DFT results

According to r²SCAN+rVV10, a neutral O-site vacancy (next to 1 Nb and 1 W) in NbWIrO9 in P3 (36-atom cell, from the pure elements) (remark: doubtful: it includes the strain energy of another functional's geometry) has an E_f of 0.45 eV.
At the PBEsol level, a (010)-oriented VNiSi surface in Pnma (5.3 Å film) (remark: doubtful) shows an E_surf of 2.94 J/m².